Simulation summary

We ran DFT-LDA on Pd3Te2 (R32) and found that its enthalpy of formation is -0.39 eV/atom. We ran r2SCAN+rVV10 on In3Se4 (R-3m) and found that its enthalpy of formation is -0.66 eV/atom.